First-principles data

When OsB2 (Pmmn) is measured, the density is 12.83 g/cm³ (orthorhombic, theoretical density). When RuB2-type OsB2 is calculated with DFT (PBE), the density is 12.70 g/cm³, the energy above competing phases is -2 meV/atom, the cohesive energy is 7.18 eV/atom and the states at Fermi level is 0.20 per eV per atom.

When TeSe2 (P-3m1) is calculated with rev-vdW-DF2, the density is 5.86 g/cm³ and the states at Fermi level is 0.01 per eV per atom.

Experimentally, PtO2 (P-3m1) has a density of 10.2 g/cm³. We ran r2SCAN meta-GGA on β-PtO2 (Pnnm) and found that its density is 11.73 g/cm³, its energy above competing phases is -171 meV/atom and its cohesive energy is 4.41 eV/atom.

When VAgF7 (Imma) is calculated with r2SCAN+U, the density is 3.44 g/cm³ and the energy above competing phases is 21 meV/atom.

When MgCsI3 (Pm-3m) is calculated with rev-vdW-DF2, the density is 4.52 g/cm³ and the energy above competing phases is 45 meV/atom.

We ran r2SCAN+U on CoSrGe2O6 (C2/m) and found that its density is 4.96 g/cm³.

When U2Hf (P6/mmm) (no spin) is calculated with r2SCAN meta-GGA, the density is 17.82 g/cm³, the cohesive energy is 5.68 eV/atom and the states at Fermi level is 1.57 per eV per atom.

When AgNa2SbS4 (P-42m) is calculated with r2SCAN meta-GGA, the density is 3.13 g/cm³ and the energy above competing phases is 65 meV/atom.